Simulation summary

crystal	space group	functional	strongest Raman line above 50 cm⁻¹ [cm⁻¹]	scattering efficiency of the strongest Raman line above 50 cm⁻¹ [10⁻⁹ per cm and steradian]	scattering efficiency of all the Raman lines above 50 cm⁻¹, longitudinal ones aside [10⁻⁹ per cm and steradian]	share of the strongest Raman line in the spectrum's area [%]	highest vibration at Γ, without the longitudinal shift [cm⁻¹]
sodium indate	R-3m	r2SCAN+rVV10	498	140.1	182.3	77	498